{"compound": "orthorhombic intermetallic CaCuAl", "space_group": "#62", "system": "(1 0 0) facet, 10.5 Å film", "method": "GAM", "remark": "doubtful: it includes the strain energy of another functional's geometry", "γ_surf [J m-2]": 1.10}